Calculations on Sb on In's site in In3AlAs4 (P-43m) (an ordered alloy) with r²SCAN+rVV10 yield a minimum Sb–As interatomic distance in charge state 0 of 2.77 Å and a Sb dopant offset from the lattice site at q = 0 of 0.01 Å.